C16H10O4S10 (space group P-1) was studied in r²SCAN+D3(BJ)-ATM, where its calculated minimum vertical band gap equals 0.825 eV.
LaCdGeI (space group R-3m) was studied in HSE06+D3(BJ), where its calculated minimum vertical band gap equals 1.497 eV.
Within HSE, AuCuO (space group P21/m) (biaxial ε∥ = +1%, (100) plane) is found to have a calculated minimum vertical band gap of 1.511 eV.
SrAsH (space group R3m) (biaxial ε∥ = -1.5%, (0001) plane) was studied in r²SCAN+rVV10, where its calculated minimum vertical band gap equals 1.824 eV.
Zr3Sn2S3Se7 (space group P3m1) was studied in TASK, where its calculated minimum vertical band gap equals 1.678 eV.
Within HSE, Ge3Sn3Si2 (space group Cm) (+1.5% biaxial strain in the (001) plane, other dimensions held) is found to have a calculated minimum vertical band gap of 0.623 eV, a strain energy of 5.073 meV/atom and a half-trace of the in-plane stress tensor (compression negative) of 2.119 GPa.
Within HSE06+D3(BJ), C4H6N4O3Te2 (space group P-1) is found to have a calculated minimum vertical band gap of 3.475 eV.
Within M06, CClF3 (Freon 13) (space group Cmc21) (pressurized to 3 GPa) is found to have a calculated minimum vertical band gap of 9.159 eV.
TlVF8 (space group Amm2) (ε = +2% along [001], all other strain components zero) was studied in WC, where its calculated minimum vertical band gap equals 1.839 eV.
C2H9N11O8 (space group C2/c) (pressurized to 2 GPa) was studied in DFT-LDA, where its calculated minimum vertical band gap equals 2.717 eV.
BeHg3S4 (space group R3m) was studied in HSE, where its calculated minimum vertical band gap equals 1.008 eV.
BaLi4Sb2 (space group R-3m) (+6.75% shear strain between [0001] and [11-20]) was studied in HSE, where its calculated minimum vertical band gap equals 1.646 eV and its median optical transition energy equals 3.883 eV.
GeAs2Te4 (space group R-3m) was studied in HSE, where its calculated minimum vertical band gap equals 0.519 eV.
C4H6N2Te2Pb (space group Pmmn) (pressurized to 1 GPa) was studied in r²SCAN+D3(BJ), where its calculated minimum vertical band gap equals 1.649 eV.
Within r²SCAN, ZnO2 (space group Pa-3) (+3% uniaxial strain along [111], other dimensions held) is found to have a calculated minimum vertical band gap of 2.859 eV.
Within r²SCAN+rVV10, K2LiScBr6 (space group I4/m) (biaxial ε∥ = +0.75%, (001) plane) is found to have a calculated minimum vertical band gap of 3.549 eV.